Calculated properties

When an O atom (neighbours Ga at 1.81 Å (which has 4 O), Zn at 1.92 Å (4 O), Zn at 2.04 Å (5 O); 2.57 Å from the defect) at interstitial H (charge 0; as H on metal; nearest metals Zn at 1.7 Å, In at 2.2 Å, Ga at 2.7 Å, Ga at 3.1 Å and Ga at 3.2 Å) in a-InGaZnO$_4$ is calculated with r2SCAN (remark: a learned potential made the glass; the structure isn't a minimum in HSE06; this form is never the stable one in HSE06), the s-like net spin within the atom's PAW radius is 0.002 electrons and the p-electron spin moment of the atom within its PAW sphere is 0.121 electrons.